Simulation summary

bare Mo(110), Cl atom (in ClTi; bonded to Ti, and to Mo of the surface) of the adsorbed product of the step TiCl2* → TiCl* + Cl* (earlier: TiCl4 dissociates at its bond to Cl, then the fragment gives Cl to the face), coverage 0.89 per nm² by r2SCAN ΔSCF on r2SCAN+rVV10 geometries (remark: its lab check passed, but had no case like this; the product may have lower forms) → E_B(Cl 2p3/2) (E_F = 0, calibrated to one experimental line) 198.92 eV
amorphous Al2O3 with 7.2 OH per nm², Cl atom (bonded to Al; accepting 2 H bonds from O) of intact adsorbed AlMe2Cl, coverage 0.90 per nm² by HSE06 ΔSCF on r2SCAN+rVV10 geometries (remark: its lab check passed, but had no case like this; one small patch, and a learned potential made the glass; the surface is metastable, as it has a lower form; a bond of the surface opens) → Cl 2p3/2 BE (vs. E_vac of the adsorbate-free surface, one-point calibration to experiment) 203.93 eV
bare (110) face of RuAl, Cl atom (in Cl2Sn; bonded to Sn) of reacted SnCl4 (split into Cl2Sn (on Ru) and 2 × Cl (on Al and Ru)), coverage 1.00 per nm² by PBEsol ΔSCF on r2SCAN+rVV10 geometries (remark: its lab check passed, but had no case like this; other products may be lower; a charge-transfer final state, so the main line may lie higher) → E_B(Cl 2p3/2) (E_F = 0, calibrated to one experimental line) 198.07 eV
amorphous SiO2 with 4.1 F per nm², Cl atom (in Cl3MoO; bonded to Mo; one of 3 alike) of reacted MoOCl4 (split into Cl3MoO (on O) and Cl (on Si)), coverage 0.69 per nm² by r2SCAN ΔSCF on r2SCAN+rVV10 geometries (remark: its lab check passed, but had no case like this; one small patch, and a learned potential made the glass; the surface is metastable, as it has a lower form; other products may be lower) → Cl 2p3/2 BE (vs. E_vac of the adsorbate-free surface, one-point calibration to experiment) 205.23 eV
OH-terminated amorphous HfO2 (6.7 OH nm⁻²), Cl atom (bonded to Ti, and to Hf of the surface) of intact adsorbed TiCl4, coverage 0.84 per nm² by PBEsol ΔSCF on r2SCAN+rVV10 geometries (remark: its lab check passed, but had no case like this; one small patch, and a learned potential made the glass; a bond of the surface opens) → Cl 2p3/2 BE (vs. E_vac of the adsorbate-free surface, one-point calibration to experiment) 203.16 eV
bare, unpassivated amorphous InGaZnO4, Cl atom (bonded to B, and to Ga of the surface) of intact adsorbed BCl3, coverage 0.86 per nm² by r2SCAN ΔSCF on r2SCAN+rVV10 geometries (remark: its lab check passed, but had no case like this; one small patch, and a learned potential made the glass; partly dissociated, with a bond stretched by over 18%; at best metastable, as a reacted form is lower) → Cl 2p3/2 BE (vs. E_vac of the adsorbate-free surface, one-point calibration to experiment) 205.24 eV
Cl–Si(100)(2×1) with one Si–Cl bond per dimer atom, surface Cl atom (bonded to Hf of the adsorbate; 2.1 Å above the adsorbate-free surface's top heavy atom) beside reacted HfF4 (turned into ClF4Hf (with Cl from the slab, on Si)), coverage 0.85 per nm² by HSE06 ΔSCF on r2SCAN+rVV10 geometries (remark: its lab check passed, but had no case like this; other products may be lower) → Cl 2p3/2 BE (vs. E_vac of the adsorbate-free surface, one-point calibration to experiment) 204.19 eV
clean CoSi2(111) surface with Si–Co–Si trilayer termination, Cl atom (in CH3Cl2Si; bonded to Si, and to Si of the surface) of reacted SiMeCl3 (split into CH3Cl2Si (on Co and Si) and Cl (on Co and Si)), coverage 0.91 per nm² by r2SCAN ΔSCF on r2SCAN+rVV10 geometries (remark: its lab check passed, but had no case like this; other products may be lower) → E_B(Cl 2p3/2) (E_F = 0, calibrated to one experimental line) 198.99 eV